DFT results

AuBiO2 (C2/m), neutral Au vacancy defect (site 2 of 2), 32-site supercell by hybrid DFT (HSE06) => theoretical widest gap near the Fermi level 2.115 eV, theoretical gap between filled and empty levels 0.000 eV